| compound | space group | case | method | surface formation energy [J/m²] |
|---|---|---|---|---|
| MgAg | Pm-3m | (110) surface, 4.6 Å film | EAM (force field) | 0.53 |
| HZO (010) surface | P2_1/m | 3.6-Å-thick slab | GGA-PBE | 0.81 |